Relaxed structures from a DFT study of Si on Hf's site next to a vacancy of Hf in HfO2 (Pca21)

They can include metastable forms, forms that only their symmetry keeps from distorting, and reference structures, such as a clean host or a free molecule. Many lattices were held, and may come from another functional. Learned potentials proposed many of the starting structures, and made any amorphous part.

A supercell with the defect (30 Hf, 64 O and 1 Si atoms, charge -4), relaxed in r2SCAN:
95
Lattice="10.4922 0 0 0 5.0301 10.1176 5.2461 -10.0602 0" pbc="T T T"
Hf 10.668 -8.875 0.005
Hf 8.076 -6.218 0.006
Hf 5.37 -3.873 0.03
Hf 10.696 -3.811 0.007
Hf 2.814 -1.169 0.024
Hf 8.046 -1.181 0.024
O 11.906 -5.25 1.247
O 4.026 -4.904 1.236
O 9.285 -4.828 1.225
O 1.376 -0.178 1.194
O 9.274 0.203 1.233
O 6.665 -5.22 1.262
O 6.644 -0.218 1.28
O 4.036 0.171 1.261
O 5.945 -7.873 1.765
O 8.606 -7.217 1.758
O 13.803 -7.219 1.836
O 5.913 -2.875 1.828
O 11.182 -2.86 1.817
O 8.558 -2.201 1.798
O 11.194 -7.921 1.883
O 3.305 -2.174 1.851
Hf 10.335 -6.179 2.523
Hf 7.68 -3.876 2.522
Hf 7.717 1.121 2.493
Hf 5.023 -6.237 2.634
Hf 12.946 -3.919 2.619
Hf 5.039 -1.175 2.561
Hf 10.351 -1.152 2.585
Hf 2.391 1.179 2.584
O 8.945 -0.013 3.64
O 11.587 -5.086 3.683
O 3.99 -4.699 3.698
O 1.384 -0.371 3.669
O 6.467 -5.244 3.802
O 9.033 -4.873 3.767
O 6.412 -0.172 3.799
O 3.886 0.253 3.792
O 7.336 -7.83 4.236
O 7.133 -2.867 4.32
O 15.131 -7.326 4.367
O 9.941 -7.139 4.392
O 12.453 -2.902 4.439
O 9.789 -2.195 4.389
O 4.545 -2.1 4.405
O 7.421 1.962 4.539
Hf 8.016 -6.216 5.047
Hf 5.332 -3.897 5.042
Hf 8.003 -1.19 5.008
Hf 2.733 -1.105 5.046
Hf 10.701 -3.911 5.077
Hf 5.403 1.175 5.084
Si 8.86 2.039 5.349
O 9.037 0.515 6.098
O 6.63 -5.21 6.303
O 9.202 -4.756 6.32
O 6.566 -0.241 6.341
O 3.988 0.228 6.299
O 11.752 -5.193 6.389
O 14.55 -4.723 6.401
O 11.891 -0.25 6.379
O 8.6 2.786 6.812
O 5.98 -2.836 6.897
O 11.182 -2.832 6.939
O 3.3 -2.153 6.924
O 8.582 -2.025 6.876
O 3.339 2.89 6.869
O 5.909 2.132 6.954
O 0.721 2.227 7.157
Hf 12.932 -3.928 7.521
Hf 10.377 -1.095 7.51
Hf 2.368 1.198 7.543
Hf 10.32 -6.15 7.557
Hf 15.559 -6.141 7.573
Hf 7.695 -3.814 7.551
Hf 5.004 -1.184 7.563
Hf 7.567 1.102 7.667
O 6.487 -5.196 8.81
O 9.102 -4.813 8.846
O 3.826 0.205 8.834
O 9.091 0.19 8.779
O 11.719 -5.245 8.889
O 14.312 -4.851 8.865
O 6.432 -0.218 8.878
O 11.708 -0.195 8.874
O 7.196 -2.858 9.391
O 4.549 -2.165 9.401
O 9.834 -2.145 9.389
O 7.165 2.142 9.436
O 4.569 2.883 9.438
O 9.782 2.894 9.43
O 12.433 -2.903 9.463
O 1.981 2.14 9.501
Hf 5.429 -3.858 10.103
Hf 13.288 -1.175 10.104

A supercell with the defect (30 Hf, 64 O and 1 Si atoms, charge -4), relaxed in HSE06:
95
Lattice="10.4922 0 0 0 5.0301 10.1176 5.2461 -10.0602 0" pbc="T T T"
Hf 10.673 -8.872 0.011
Hf 8.079 -6.22 0.009
Hf 5.373 -3.871 0.033
Hf 10.7 -3.801 0.023
Hf 2.821 -1.172 0.032
Hf 8.048 -1.187 0.028
O 4.048 -4.92 1.237
O 9.304 -4.841 1.224
O 1.395 -0.163 1.193
O 9.291 0.192 1.238
O 6.689 -5.204 1.256
O 11.927 -5.237 1.258
O 6.662 -0.209 1.282
O 4.057 0.157 1.262
O 8.621 -7.229 1.74
O 5.956 -7.861 1.755
O 13.814 -7.231 1.827
O 5.92 -2.865 1.817
O 11.191 -2.846 1.81
O 3.313 -2.183 1.843
O 8.567 -2.214 1.783
O 11.207 -7.91 1.871
Hf 10.338 -6.181 2.529
Hf 7.68 -3.871 2.527
Hf 7.72 1.12 2.496
Hf 5.022 -6.244 2.644
Hf 12.947 -3.912 2.634
Hf 5.04 -1.181 2.57
Hf 10.353 -1.155 2.597
Hf 2.397 1.184 2.587
O 8.929 -0.031 3.636
O 11.568 -5.064 3.682
O 3.983 -4.707 3.701
O 1.38 -0.361 3.67
O 6.453 -5.233 3.803
O 9.018 -4.886 3.764
O 6.398 -0.165 3.8
O 3.874 0.246 3.796
O 7.334 -7.805 4.211
O 7.122 -2.857 4.306
O 15.119 -7.344 4.352
O 9.941 -7.149 4.378
O 12.443 -2.891 4.433
O 9.78 -2.205 4.375
O 4.532 -2.107 4.395
O 7.419 1.955 4.533
Hf 5.325 -3.895 5.046
Hf 7.996 -1.193 5.014
Hf 8.013 -6.214 5.05
Hf 10.699 -3.902 5.089
Hf 2.727 -1.103 5.053
Hf 5.398 1.175 5.091
Si 8.854 2.029 5.344
O 9.027 0.512 6.093
O 6.636 -5.199 6.302
O 9.205 -4.761 6.322
O 6.565 -0.236 6.343
O 3.991 0.22 6.301
O 11.749 -5.179 6.401
O 14.561 -4.723 6.413
O 11.897 -0.249 6.398
O 8.608 2.779 6.802
O 5.989 -2.826 6.884
O 11.191 -2.822 6.929
O 3.307 -2.161 6.914
O 8.593 -2.032 6.863
O 5.915 2.14 6.942
O 3.349 2.881 6.854
O 0.738 2.246 7.146
Hf 12.935 -3.925 7.529
Hf 10.381 -1.105 7.529
Hf 10.32 -6.15 7.56
Hf 15.561 -6.143 7.58
Hf 7.692 -3.811 7.554
Hf 5.002 -1.188 7.567
Hf 2.364 1.205 7.552
Hf 7.564 1.105 7.667
O 6.474 -5.18 8.809
O 9.091 -4.823 8.848
O 3.814 0.193 8.839
O 9.074 0.174 8.775
O 11.707 -5.236 8.895
O 14.299 -4.862 8.871
O 6.418 -0.203 8.875
O 11.694 -0.18 8.887
O 7.192 -2.845 9.377
O 4.544 -2.175 9.391
O 9.833 -2.156 9.377
O 7.16 2.153 9.422
O 4.563 2.872 9.427
O 9.778 2.883 9.42
O 12.428 -2.891 9.452
O 1.975 2.153 9.494
Hf 5.432 -3.853 10.111
Hf 13.291 -1.176 10.114

A supercell with the defect (30 Hf, 64 O and 1 Si atoms, charge -4), relaxed in PBEsol:
95
Lattice="10.4922 0 0 0 5.0301 10.1176 5.2461 -10.0602 0" pbc="T T T"
Hf 10.665 -8.871 0.005
Hf 8.077 -6.219 0.002
Hf 5.369 -3.874 0.026
Hf 10.694 -3.812 0.004
Hf 2.814 -1.17 0.022
Hf 8.042 -1.18 0.025
O 4.021 -4.902 1.239
O 9.279 -4.824 1.23
O 1.371 -0.181 1.196
O 9.272 0.203 1.24
O 11.901 -5.25 1.251
O 6.658 -5.226 1.266
O 6.639 -0.219 1.285
O 4.031 0.174 1.267
O 5.946 -7.876 1.759
O 8.608 -7.217 1.751
O 13.803 -7.218 1.83
O 5.912 -2.878 1.824
O 11.18 -2.86 1.812
O 3.303 -2.172 1.848
O 8.555 -2.196 1.8
O 11.193 -7.921 1.881
Hf 10.333 -6.175 2.521
Hf 7.677 -3.878 2.519
Hf 7.718 1.12 2.491
Hf 5.025 -6.232 2.623
Hf 12.943 -3.919 2.615
Hf 5.038 -1.176 2.559
Hf 10.35 -1.15 2.581
Hf 2.392 1.174 2.576
O 11.586 -5.084 3.687
O 3.989 -4.7 3.699
O 1.386 -0.372 3.669
O 8.952 -0.002 3.653
O 6.468 -5.244 3.806
O 9.034 -4.87 3.772
O 6.414 -0.179 3.802
O 3.889 0.254 3.797
O 7.339 -7.828 4.224
O 15.14 -7.328 4.35
O 7.129 -2.872 4.316
O 9.942 -7.137 4.389
O 12.451 -2.901 4.435
O 9.785 -2.192 4.385
O 4.544 -2.101 4.403
O 7.417 1.953 4.538
Hf 8.018 -6.217 5.045
Hf 5.332 -3.901 5.04
Hf 8 -1.195 5.005
Hf 2.738 -1.105 5.043
Hf 10.698 -3.906 5.077
Hf 5.405 1.175 5.082
Si 8.874 2.019 5.342
O 9.053 0.492 6.115
O 6.628 -5.213 6.307
O 9.201 -4.755 6.325
O 6.568 -0.242 6.345
O 3.991 0.229 6.304
O 11.749 -5.188 6.396
O 14.548 -4.721 6.408
O 11.896 -0.246 6.38
O 8.603 2.778 6.812
O 5.978 -2.837 6.894
O 11.183 -2.823 6.933
O 3.299 -2.151 6.922
O 8.579 -2.029 6.873
O 3.339 2.889 6.866
O 5.909 2.134 6.952
O 0.721 2.228 7.159
Hf 12.926 -3.923 7.524
Hf 7.691 -3.816 7.548
Hf 10.369 -1.084 7.5
Hf 2.369 1.197 7.545
Hf 10.315 -6.146 7.557
Hf 15.554 -6.139 7.576
Hf 5.002 -1.184 7.562
Hf 7.563 1.101 7.665
O 6.487 -5.199 8.814
O 3.826 0.207 8.839
O 9.091 0.195 8.789
O 11.715 -5.244 8.896
O 9.099 -4.812 8.852
O 14.308 -4.848 8.872
O 6.43 -0.221 8.883
O 11.706 -0.198 8.876
O 7.193 -2.86 9.388
O 4.546 -2.163 9.399
O 9.831 -2.142 9.378
O 7.161 2.142 9.435
O 4.566 2.884 9.434
O 9.779 2.897 9.43
O 12.43 -2.904 9.46
O 1.98 2.136 9.5
Hf 5.429 -3.858 10.099
Hf 13.286 -1.174 10.101

A supercell with the defect (30 Hf, 64 O and 1 Si atoms, charge -4), relaxed in RPBE:
95
Lattice="10.4922 0 0 0 5.0301 10.1176 5.2461 -10.0602 0" pbc="T T T"
Hf 10.665 -8.876 -0.001
Hf 8.074 -6.215 0.005
Hf 5.369 -3.874 0.023
Hf 2.811 -1.166 0.016
Hf 8.045 -1.175 0.02
O 11.882 -5.265 1.235
O 3.999 -4.88 1.235
O 9.263 -4.805 1.224
O 1.355 -0.196 1.197
O 9.256 0.219 1.229
O 6.635 -5.239 1.265
O 6.622 -0.23 1.276
O 4.01 0.195 1.261
O 5.929 -7.89 1.782
O 8.582 -7.19 1.794
O 5.902 -2.889 1.847
O 11.168 -2.879 1.833
O 8.542 -2.173 1.827
O 11.173 -7.937 1.906
O 13.787 -7.196 1.852
O 3.292 -2.157 1.868
Hf 10.338 -6.172 2.519
Hf 7.678 -3.878 2.518
Hf 7.718 1.125 2.489
Hf 5.019 -6.23 2.625
Hf 12.945 -3.927 2.606
Hf 5.036 -1.168 2.552
Hf 10.352 -1.147 2.577
Hf 2.381 1.181 2.59
O 11.628 -5.128 3.694
O 3.992 -4.701 3.702
O 1.386 -0.375 3.672
O 8.988 0.041 3.662
O 6.487 -5.259 3.799
O 9.058 -4.851 3.769
O 6.438 -0.182 3.795
O 3.905 0.265 3.788
O 7.332 -7.875 4.29
O 7.152 -2.883 4.344
O 15.165 -7.303 4.39
O 9.943 -7.121 4.418
O 9.808 -2.175 4.409
O 4.564 -2.087 4.424
O 12.467 -2.918 4.453
O 7.417 1.995 4.538
Hf 8.019 -6.228 5.039
Hf 5.335 -3.901 5.038
Hf 8.019 -1.185 4.998
Hf 2.738 -1.107 5.038
Hf 10.707 -3.925 5.061
Hf 5.412 1.179 5.075
Si 8.871 2.044 5.347
O 9.06 0.515 6.113
O 6.621 -5.229 6.303
O 9.197 -4.748 6.314
O 6.568 -0.25 6.335
O 11.871 -0.245 6.346
O 3.981 0.241 6.294
O 11.761 -5.221 6.366
O 14.53 -4.731 6.379
O 8.576 2.803 6.818
O 5.962 -2.857 6.922
O 3.282 -2.138 6.945
O 8.565 -2.012 6.895
O 3.318 2.907 6.895
O 11.166 -2.851 6.957
O 5.895 2.116 6.974
O 11.178 2.192 7.167
Hf 10.321 -6.148 7.548
Hf 12.929 -3.936 7.507
Hf 7.699 -3.817 7.545
Hf 10.374 -1.088 7.489
Hf 2.364 1.193 7.528
Hf 15.558 -6.144 7.56
Hf 5.006 -1.18 7.557
Hf 7.574 1.1 7.664
O 6.505 -5.219 8.809
O 9.117 -4.798 8.842
O 3.841 0.223 8.827
O 9.113 0.208 8.783
O 11.736 -5.261 8.877
O 14.329 -4.835 8.856
O 6.449 -0.239 8.878
O 11.725 -0.216 8.857
O 7.21 -2.879 9.412
O 4.562 -2.146 9.42
O 9.842 -2.127 9.412
O 9.792 2.912 9.448
O 12.447 -2.923 9.483
O 1.994 2.121 9.512
O 7.18 2.125 9.457
O 4.584 2.903 9.459
Hf 5.431 -3.862 10.091
Hf 13.286 -1.175 10.091
Hf 10.694 1.213 10.107
